Simulation summary

## trigonal As1 Ca1 O6 V1 in P-31c
r²SCAN results
calculated minimum direct energy gap: 2.00 eV

## orthorhombic Ba2SnBiSb (barium tin bismuth antimonide) in Pmmn
r2SCAN+rVV10 results
electronic density of states at the Fermi level N(E_F): 0.40 per eV per atom

## C6H2O2F4 in P21/c
r2SCAN+rVV10 results
cell volume per atom: 10 Å^3/atom

## triclinic C11H19ClN2Pd in P-1
r2SCAN+rVV10 results
energy offset between the first and second valence bands: 0.01 eV

## cubic Th2Rh6B (thorium rhodium boride) in Fm-3m
r²SCAN results
λ at the reflectance dip: 520 nm
dip reflectance: 40 %

## Pd(AsF6)2 in P-1
r2SCAN+rVV10 results
mean atoms-in-molecules (AIM) basin volume for Pd: 15.6 Å³
mean atoms-in-molecules (AIM) basin volume for As: 5.2 Å³
mean atoms-in-molecules (AIM) basin volume for F: 13.7 Å³

## cubic Sr2CrReO6 (strontium chromium rhenium oxide) in Fm-3m
r2SCAN+U results
mean atoms-in-molecules (AIM) basin volume for Sr: 15.5 Å³
mean atoms-in-molecules (AIM) basin volume for Cr: 7.3 Å³
mean atoms-in-molecules (AIM) basin volume for Re: 9.8 Å³
mean atoms-in-molecules (AIM) basin volume for O: 11.9 Å³

## monoclinic Rb2Tl3GaBr6 (rubidium thallium gallium bromide) in C2/m
r2SCAN+rVV10 results
VBM-referenced center of mass of the occupied Ga 4s partial DOS: -3.06 eV
number of electrons in occupied 4p states per Ga atom: 0.9
number of electrons in occupied 4p states per Br atom: 5.5
VBM-referenced center of mass of the occupied Br 4p partial DOS: -1.89 eV

## monoclinic Ti2Nb4In3C3 (titanium niobium indium carbide) in C2/c
r²SCAN results
Drude plasma energy ħΩ_p: 3.14 eV
Fermi-surface rms average of v_F: 4.05 ×10⁵ m/s
interconnect figure of merit ρλ: 22.4 ×10⁻¹⁶ Ω m²
smallest intraband plasma frequency: 2.33 eV
maximum plasma frequency: 3.48 eV
resistivity–mean free path product along the best axis: 18.8 ×10⁻¹⁶ Ω m²

## monoclinic Na2CrMoO4 (sodium chromium molybdenum oxide) in P2/m
r2SCAN+U results
distance to the convex hull: 13 meV per atom
theoretical density: 4.89 g cm⁻³

## monoclinic Ca3Ce2ThN6 (calcium cerium thorium nitride) in C2/m
r²SCAN results
Pugh ratio (K/G): 1.77
longitudinal wave speed c_L: 6.09 km s⁻¹
transverse acoustic velocity: 3.45 km s⁻¹
average sound speed v_avg: 3.84 km s⁻¹
Θ_D: 453 K
κ_L,min: 1.1 W/mK

## monoclinic intermetallic TiPd2CuAu in P21/m
r²SCAN results
electronic density of states at the Fermi level N(E_F): 0.59 per eV per atom